Computed values

| Compound | Symmetry | System | Functional | Remark | Relative formation energy of Ga (most stable site = 0) under extreme Co-rich conditions, at which a native defect forms at no energy cost [eV] | Relative formation energy of Ga (most stable site = 0) under extreme Si-rich conditions, at which a native defect forms at no energy cost [eV] | Formation energy relative to the most stable Ga site, at the midpoint of the chemical potential range [eV] |
|---|---|---|---|---|---|---|---|
| cubic CoSi2 | #225 | Ga on the Co site | PBEsol | not checked against measurements | 0.94 | 0.00 | 0.30 |